| compound | space group | system | functional | remark | result |
|---|---|---|---|---|---|
| In3GaAs4 | Amm2 | B substituting for Ga, 1 in 4 | r²SCAN+D3(BJ)-ATM | - | theoretical E_gap (HOMO-LUMO) 0.168 eV |
| wurtz-stannite SnCdCu2S4 | - | zinc dopant on a cadmium site (ZnCd), 1-in-4 replacement | GW (G0W0@r²SCAN) | - | theoretical E_gap (HOMO-LUMO) 0.373 eV |
| ordered Ga1.5Al0.5NP | P3m1, trigonal | oxygen dopant on a nitrogen site (ON) (next to 1 Al and 3 Ga), 1-in-8 replacement | DFT (LDA) | - | theoretical E_gap (HOMO-LUMO) 0.000 eV |
| ordered Ga0.375Al0.625As0.5Sb0.5 | R3m, rhombohedral | - | rev-vdW-DF2 | - | theoretical E_gap (HOMO-LUMO) 0.000 eV |
| Re2S3Te | P-1 | I substituting for S (site 2 of 3), 1 in 18 | DD-RSH-CAM | - | theoretical E_gap (HOMO-LUMO) 0.761 eV; M_tot per cell 1 μB; maximum local spin moment 0.583 μB |
| Hf6Ti6TeS11Se12 | P31m | - | vdW-DF | - | theoretical E_gap (HOMO-LUMO) 0.000 eV |
| Cu3BaO4 | Cmmm, orthorhombic | bismuth dopant on a copper site (BiCu) (site 2 of 2), 1-in-12 replacement | SOGGA | doubtful: the moment doesn't fit the electron count, so bands are partly filled on this k-mesh | theoretical E_gap (HOMO-LUMO) 0.000 eV |
| AlRuNbMg | F-43m, cubic | neutral magnesium antisite on the ruthenium site (MgRu), simulation box of 32 atoms | DFT-PBEsol | - | theoretical E_gap (HOMO-LUMO) 0.000 eV |
| PtSe | P42/m | neutral Pt interstitial, 32-atom cell | revTPSS | - | theoretical E_gap (HOMO-LUMO) 0.000 eV |
| beta-Y2Si2O7 | - | ruthenium dopant on a silicon site (RuSi), x_Ru = 25% | DFT (LDA) | - | theoretical E_gap (HOMO-LUMO) 0.905 eV |
| NiBa3N2O | P4/mmm, tetragonal | sulfur dopant on a nitrogen site (SN), 1-in-8 replacement | DFT-r2SCAN | - | theoretical E_gap (HOMO-LUMO) 0.000 eV |
| Zr2HfS4Se2 | P-3m1, trigonal | neutral selenium vacancy (VSe), simulation box of 63 atoms | mTASK | - | theoretical E_gap (HOMO-LUMO) 0.000 eV |
| GaAl4As2Sb3 | R3m | Zn substituting for Ga, 25% Zn | HSE12s | - | theoretical E_gap (HOMO-LUMO) 0.000 eV |
| Sc3Y5As8 | R-3m, rhombohedral | neutral yttrium vacancy (VY) (site 2 of 3), simulation box of 32 atoms | DFT-HSE06 | - | theoretical E_gap (HOMO-LUMO) 0.000 eV |
| Mg3N2 | Ia-3 | Ge substituting for N (site 2 of 2), 1 in 16 | DD-r²SCANH | - | theoretical E_gap (HOMO-LUMO) 1.582 eV; M_tot per cell 1 μB; maximum local spin moment 0.272 μB |
| NbTeBr3 | P2/c | neutral Br vacancy (site 1 of 3), 40-atom cell | DFT-PBEsol | - | theoretical E_gap (HOMO-LUMO) 0.082 eV |
| kesterite-type ZnCu2GeS4 | - | rhodium dopant on a copper site (RhCu) (site 1 of 2), 1-in-10 replacement | DFT-r2SCAN | - | theoretical E_gap (HOMO-LUMO) 0.191 eV |
| InTiHf2N | P4/mmm, tetragonal | neutral titanium antisite on the indium site (TiIn), simulation box of 30 atoms | BLYP | - | theoretical E_gap (HOMO-LUMO) 0.000 eV |
| Pt2BaP3 | P21/c, monoclinic | cobalt dopant on a platinum site (CoPt) (site 1 of 3), 1-in-8 replacement | TPSSh | doubtful: a hybrid seldom loses a moment, so this one has probably kept a false state from its start | theoretical E_gap (HOMO-LUMO) 0.000 eV; M_tot per cell 0.003 μB; maximum local spin moment 0.012 μB |
| WO3 | P-421m, tetragonal | gold dopant on a tungsten site (AuW), 1-in-8 replacement | TASK | - | theoretical E_gap (HOMO-LUMO) 0.000 eV |
| ordered SrAuP0.5As0.5 | P-6m2, hexagonal | neutral gold vacancy (VAu) (next to 3 P), simulation box of 24 atoms | DFT-HSE06 | - | theoretical E_gap (HOMO-LUMO) 0.000 eV |
| Ge2MgSb7Te14 | P3m1 | middle pair | DFT (LDA) | - | theoretical E_gap (HOMO-LUMO) 0.000 eV |
| AlCr4CuSe8 | F-43m, cubic | - | AM05 | - | theoretical E_gap (HOMO-LUMO) 0.133 eV |
| VZnF5 | C2/c, monoclinic | - | r²SCAN0 | - | theoretical E_gap (HOMO-LUMO) 4.958 eV; maximum local spin moment 1.884 μB |